At the HSE06 level, a Be-on-Ga substitution complexed with a Ge-on-Ga substitution in monoclinic Ga2O3 (charge +1, spin 1/2, on the Ga site with 4 O at a mean 1.84 Å and the Ga site with 4 O at a mean 1.84 Å, about C1 symmetry) shows a N↑ − N↓ summed over all Be atoms of -0.01 electrons, a N↑ − N↓ summed over all Ga atoms of -0.02 electrons, a N↑ − N↓ summed over all Ge atoms of 0.00 electrons and a N↑ − N↓ summed over all O atoms of 1.02 electrons. According to r2SCAN on HSE06 geometries, a Be-on-Ga substitution complexed with a Mn-on-Ga substitution in wurtzite GaN (space group P63mc) (charge +1, spin 1, about Cs symmetry) has a N↑ − N↓ summed over all Be atoms of 0.01 electrons, a N↑ − N↓ summed over all Ga atoms of 0.11 electrons, a N↑ − N↓ summed over all Mn atoms of 1.95 electrons and a N↑ − N↓ summed over all N atoms of -0.07 electrons. At the HSE06 level, Be on Si's site next to Ge on Si's site in 4H-SiC (space group P63mc) (4H polytype, charge -1, spin 1/2, on the hexagonal site of Si and the hexagonal site of Si, about C1 symmetry) shows a N↑ − N↓ summed over all Be atoms of 0.05 electrons, a N↑ − N↓ summed over all C atoms of 0.91 electrons, a N↑ − N↓ summed over all Ge atoms of 0.01 electrons and a N↑ − N↓ summed over all Si atoms of 0.03 electrons.